compound & symmetry & expt. & method & remark & E_form [eV/atom] \\
\hline
Ag5Ni3 & Amm2, #38 & - & PET-OMat-S (machine-learned potential) & - & 0.15 \\
Al5Cu6Nb & Cmmm, #65 & - & r2SCAN+rVV10+SOC & - & -0.16 \\
NTa & P63mc, #186 & NTa (hexagonal): formation enthalpy = -251 kJ/mol (298 K) & PET-MAD-S 1.6 (machine-learned potential) & - & -0.93 \\
ordered ScAs0.5Sb0.5 & P63/mmc, #194 & - & TM & - & -1.21 \\
Ca2Cu2LaSe6Y & Pm, #6 & - & r2SCAN meta-GGA & - & -1.74 \\
C12H10Cl2HgN2O4 & P-1, #2 & - & r2SCAN meta-GGA & doubtful: it includes the strain energy of another functional's geometry & -0.40 \\
S2SeSn5Te2 & R-3m, #166 & - & DFT (PBEsol) & - & -0.37 \\
Li2MgY3S6 & C2/m & - & vdW-DF-cx & - & -2.08 \\
Pb6CdS7 & I4/mmm & - & PET-OMat-S (machine-learned potential) & - & -0.53 \\
C6H10Cl4N4Ni & P-1, #2 & - & MACE-MPA-0 (machine-learned potential) & doubtful: it includes the strain energy of another functional's geometry & -0.22 \\
Cu5Ir2Ni & Pmmm, #47 & - & r2SCAN meta-GGA & - & 0.10 \\
Ba5Hg & C2/m, #12 & - & HSE06 hybrid DFT & - & -0.17 \\
Ta3Ag2 & I4/mmm & - & DFT (PBEsol) & - & 0.12 \\
Hf2Se4Te2V & Cm, #8 & - & MS-B86bl & doubtful: it includes the strain energy of another functional's geometry & -0.94 \\
ordered AuCd0.5Zn0.5 & P4/mmm, #123 & - & r2SCAN meta-GGA & - & -0.22 \\
BaBiY & I4/mmm, #139 & - & WC & doubtful: it includes the strain energy of another functional's geometry & -0.79 \\